Calculations on a neutral Se-on-Te antisite (site 3 of 3) in Hf2TaSe3Te3 [P3m1] (36-atom cell) with DFT-LDA yield a density of states within about 0.4 eV of the Fermi level of 0.369 states/eV per atom.

Calculations on TaNb₂Ag₆ [R3̄m, #166] with r2SCAN+D3(BJ)+SOC yield a density of states within about 0.4 eV of the Fermi level of 0.354 states/eV per atom and an energy of mixing from NbAg2 and TaAg2 in the P6/mmm structure of -0.524 meV/atom.

Calculations on Ca₆NbO₈ [I4/mmm, #139] with GGA-PBEsol yield a density of states within about 0.4 eV of the Fermi level of 0.371 states/eV per atom.

With GAM, we obtain for Cu2Te [C2/m] a density of states within about 0.4 eV of the Fermi level of 0.222 states/eV per atom.

Calculations on Fe2P-type Pd₂Ge with SCAN yield a density of states within about 0.4 eV of the Fermi level of 0.241 states/eV per atom.

Calculations on Fe4IrCoSi2 [P-4m2] with HSE yield a density of states within about 0.4 eV of the Fermi level of 0.226 states/eV per atom, a spin polarisation near the Fermi level of 26.00 % and a largest spin moment on one atom of 3.172 μB.

Calculations on Ga₄NP₂As [P3m1, #156] with vdW-DF3-opt2 yield a density of states within about 0.4 eV of the Fermi level of 0.065 states/eV per atom.

With r²SCAN, we obtain for the point defect Cr_{Co} in CoHfF₆ [Fm3̄m, #225] (1 out of 4) (remark: doubtful: the run may have ended in a false, metastable or unconverged electronic or spin state) a density of states within about 0.4 eV of the Fermi level of 0.361 states/eV per atom, a spin polarisation near the Fermi level of -58.60 %, a net spin moment of the cell of 11.91 μB and a largest spin moment on one atom of 2.973 μB.

With r2SCAN+D3(BJ)-ATM, we obtain for Ag₄Sn₂Se₅ [R3̄m, #166] a density of states within about 0.4 eV of the Fermi level of 0.444 states/eV per atom.

Calculations on substitutional vanadium on the Ti site (site 2 of 2) in Ti₂Ir₃Rh₃ [P6̄m2, #187] (1 out of 6) with r²SCAN yield a density of states within about 0.4 eV of the Fermi level of 0.751 states/eV per atom.

With GGA-PBEsol, we obtain for Y₂Au₂Pb [P4₂/mnm, #136] a density of states within about 0.4 eV of the Fermi level of 0.491 states/eV per atom.

Calculations on the point defect Yᵢ× in YScRuAg [P4mm, #99] (cell size N_atoms = 32) with r²SCAN yield a density of states within about 0.4 eV of the Fermi level of 0.540 states/eV per atom.